Calculated properties

compound & symmetry & system & theory & result \\
\hline
trigonal Al1 Si1 Te3 & P$\bar{3}$1m, #162 & - & r2SCAN+rVV10 & calculated E$_{P}$ at the smallest direct gap 0.00 eV; calculated optical absorption edge minus bandgap 0.40 eV \\
monoclinic Cl4 O1 Si4 & P2/m, #10 & - & r2SCAN+D4 & calculated E$_{P}$ at the smallest direct gap 1.88 eV \\
hexagonal Ca1 In2 P2 & P6$_{3}$/mmc, #194 & gap: HSE06, wavelength: 589, thickness: 500 & r²SCAN & calculated E$_{P}$ at the smallest direct gap 3.65 eV \\
monoclinic Br3 Cl2 Na3 O4 & C2/m, #12 & gap: HSE06, wavelength: 589, thickness: 500 & r²SCAN & calculated E$_{P}$ at the smallest direct gap 0.19 eV \\
orthorhombic Ge1 N1 Na1 S1 & Pmn2$_{1}$, #31 & - & r2SCAN+rVV10 & calculated E$_{P}$ at the smallest direct gap 0.48 eV \\
tetragonal Hg1 O48 Re12 Sr6 & P422, #89 & gap: HSE06, wavelength: 420, thickness: 500 & r²SCAN & calculated E$_{P}$ at the smallest direct gap 0.05 eV \\
orthorhombic Au1 Cs1 S1 & Cmcm, #63 & - & r2SCAN+rVV10 & calculated E$_{P}$ at the smallest direct gap 1.21 eV \\
Lu6PtCl10 & P-1 & - & r2SCAN+rVV10 & calculated E$_{P}$ at the smallest direct gap 0.43 eV \\